Ag2HgS3SeSi (space group Cm, monoclinic) was studied in r2SCAN, where its Vzz at the Hg nucleus equals 21.0 ×10²¹ V/m², its EFG asymmetry (Hg) equals 0.42, its Hg NQCC (absolute value) equals 197 MHz and its highest zero-field quadrupole resonance frequency of the Hg nuclei equals 101 MHz. DyCuW2O8 (space group P-1) was studied in r2SCAN with spin–orbit coupling (remark: The undoped crystal's own electrons and holes change the coefficient by 10 μV/K or more up to 10¹⁸ per cm³ at 900 K, and the second set's often at heavier doping and lower temperature too. Those values hang on the gap, and on giving electrons and holes the same relaxation time. r2SCAN usually makes a gap too narrow. In the DFT code and without spin-orbit coupling, HSE06 gives these bands a gap of 2.37 eV), where its 600 K undoped thermopower along the axis of third-highest σ equals 12 μV K⁻¹. The Mössbauer signal from 193Ir nuclei in CoIrY2 (space group Fm-3m, cubic) was studied in r2SCAN, where its nuclear quadrupole splitting of Ir equals -0.32 mm/s, its Vzz at the Ir nucleus equals -2.08 ×10²¹ V/m² and its EFG asymmetry (Ir) equals 0.00. Within r2SCAN shifted to the HSE06 gap, Cr3CsS3 (space group P63/m, hexagonal) is found to have a direct absorption coefficient at 589 nm of 5.7 per μm.